MACE-MPA-0 (machine-learned potential) predicts that Y4Te3Se3S [C2, monoclinic] (remark: doubtful: the cell and its end members may not have kept one structure) has a mixing enthalpy with respect to C2/m Y4Te3S4 and C2/m Y4Te3Se4 of 8.410 meV per atom.